Simulation summary

Si<sub>7</sub>Sn<sub>9</sub> in No. 156 by r2SCAN -> lattice parameter a 4.275 Å, c-axis lattice parameter 28.39 Å, density 4.675 g/cm³, mean distance to the closest neighbouring atom 2.582 Å, distance from tin to the closest atom in its first coordination shell 2.580 Å, maximum distance from Sn to its first-shell neighbors 2.829 Å
GeNi<sub>6</sub>Sc<sub>4</sub>Si in No. 164 by r2SCAN -> DOS near E<sub>F</sub> (about ±0.4 eV) 0.562 states/eV per atom
CdZnTe2 in Pmm2 by HSE06 -> total energy with respect to the I-42d-ordered phase 6.787 meV atom⁻¹
Ni<sub>5</sub>Pt<sub>7</sub> in No. 25, -2% biaxial strain in the (010) plane by r2SCAN -> net spin moment 0.5 μ_B/atom
PbSiC2 in R3m by OFR2 -> calculated energy band gap 0.0 eV
As<sub>2</sub>Co<sub>2</sub>FeMn in No. 26 by r2SCAN -> DOS near E<sub>F</sub> (about ±0.4 eV) 0.559 states/eV per atom, spin polarization near the Fermi level -12.00 %, largest local spin magnetic moment μ<sub>spin</sub> 3.493 μB
CuAlTe2 in I-42d, -1.5% biaxial strain in the (001) plane by HSE06 -> lattice parameter a 5.980 Å, c-axis lattice parameter 12.21 Å, density 5.260 g/cm³, mean distance to the closest neighbouring atom 2.599 Å, distance from aluminum to the closest atom in its first coordination shell 2.625 Å, maximum distance from Al to its first-shell neighbors 2.625 Å [experimental value: unstrained CuAlTe2 (chalcopyrite, I-42d): a = 5.976, c = 11.8 Å (298 K), density = 5.5 g/cm³]
Cr2AlInSe6 in Cm, spins alternating (001) planes by LDA (remark: doubtful: it includes the strain energy of another functional's geometry) -> total energy with respect to the ferromagnetically initialized calculation 0.97 meV per Cr atom
Se<sub>3</sub>V<sub>2</sub> in No. 12 by rVV10 -> lowest ω<sub>opt</sub>(Γ) (< 0 if imaginary) 72.76 cm⁻¹
SO<sub>2</sub> (sulfur dioxide) in No. 41, at 6 GPa by PBEsol+D3(BJ) -> electron effective mass 1.70 m0
Fe5B2Pb in I4/mcm by PBEsol -> cell volume per atom 12 A^3/atom
FGaS in No. 156, at 2 GPa by vdW-DF2 -> calculated energy band gap 2.5 eV
FeO<sub>4</sub>Y<sub>2</sub> in No. 139 by r2SCAN -> DOS near E<sub>F</sub> (about ±0.2 eV) 0.240 states/eV per atom, spin polarization near the Fermi level -53.02 %, largest local spin magnetic moment μ<sub>spin</sub> 3.088 μB
IrSiP in Pmn21, +0.75% biaxial strain in the (010) plane by r2SCAN -> maximum distance from Si to its first-shell neighbors 2.465 Å, perpendicular strain ε<sub>⊥</sub> along the (010) normal -0.480 %
CoPt<sub>7</sub> in No. 225 by HISS (remark: doubtful) -> net spin moment 0.7 μ_B/atom
Cs2NaFeBr6 in Fm-3m by PBEsol (remark: not the ground state) -> Hill-averaged shear modulus G<sub>H</sub> 9.99 GPa, E<sub>Hill</sub> 25.60 GPa, elastic stiffness coefficient c<sub>44</sub> 8.53 GPa, largest local spin magnetic moment μ<sub>spin</sub> 3.770 μB, VRH Poisson's ratio 0.281, polycrystalline P-wave velocity 2.755 km/s
Ni<sub>2</sub>Ta<sub>2</sub>Zn<sub>3</sub> in No. 12 by r2SCAN -> DOS near E<sub>F</sub> (about ±0.2 eV) 0.557 states/eV per atom
Br<sub>4</sub>Cl<sub>2</sub>Pb<sub>3</sub> in No. 164 by TASK -> electron effective mass 0.75 m0
CaLaZn in No. 107, +1.6% uniaxial strain along [100] by PBEsol -> DOS near E<sub>F</sub> (about ±0.2 eV) 0.838 states/eV per atom, average v<sub>F</sub> 2.836 10⁵ m/s, energy relative to the unstrained structure 1.096 meV atom⁻¹, σ<sub>uniaxial</sub> (tensile > 0) 0.741 GPa
UAu2Si2 in P4/nmm by PBEsol (remark: not the ground state) -> lattice parameter a 4.315 Å, c-axis lattice parameter 9.761 Å, density 12.57 g/cm³, mean distance to the closest neighbouring atom 2.590 Å
Br<sub>2</sub>Pb<sub>3</sub>S<sub>2</sub> in No. 12 by MS1 -> cell volume per atom 34 A^3/atom
MoSe<sub>8</sub>Sn<sub>2</sub>Ti in No. 12 by r2SCAN -> DOS near E<sub>F</sub> (about ±0.4 eV) 0.498 states/eV per atom
CoScSi<sub>2</sub>Ti in No. 12, +3% biaxial strain in the (100) plane, other dimensions held by r2SCAN -> DOS near E<sub>F</sub> (about ±0.2 eV) 0.601 states/eV per atom, energy relative to the unstrained structure 26.71 meV atom⁻¹, direction-averaged in-plane stress σ<sub>ip</sub> (positive for tension) 9.248 GPa
In<sub>2</sub>Ru in No. 123 by PBEsol+DMFT -> largest lasting magnetic moment of any d shell in the paramagnetic regime 0.078 μB, largest instantaneous d-shell magnetic moment 1.453 μB, mass enhancement m*/m 1.137
AlGaO<sub>8</sub>Sb<sub>2</sub> in No. 8 by r2SCAN -> cell volume per atom 12 A^3/atom
Bi<sub>2</sub>BrClO<sub>8</sub>Sb<sub>4</sub> in No. 139 by SevenNet-l3i5 (machine-learned potential) -> lowest ω<sub>opt</sub>(Γ) (< 0 if imaginary) 42.13 cm⁻¹
Al<sub>2</sub>GeN<sub>4</sub>Zn in No. 6, on the lattice of ZnAl2SnN4 by HSE06@PBE -> calculated direct gap E<sub>g</sub>,dir 2.468 eV
Ce2FeGe4 in Amm2 by PBEsol -> cell volume per atom 19 A^3/atom
Cr<sub>2</sub>PtRh in No. 65 by rev-vdW-DF2 (remark: not the ground state; doubtful) -> DOS near E<sub>F</sub> (about ±0.2 eV) 1.242 states/eV per atom, average v<sub>F</sub> 2.894 10⁵ m/s
AgAu<sub>5</sub>In<sub>4</sub>Sb<sub>4</sub> in No. 2, +0.5% biaxial strain in the (100) plane by PBEsol -> cell volume per atom 24 A^3/atom
NO<sub>3</sub>Sr<sub>2</sub>Ta in No. 71, +3% biaxial strain in the (001) plane, other dimensions held by PET-OMat-S (machine-learned potential) -> energy relative to the unstrained structure 25.67 meV atom⁻¹, direction-averaged in-plane stress σ<sub>ip</sub> (positive for tension) 8.395 GPa
Nb<sub>8</sub>Ru<sub>3</sub>Zn in No. 123 by r2SCAN -> lowest ω<sub>opt</sub>(Γ) (< 0 if imaginary) 44.75 cm⁻¹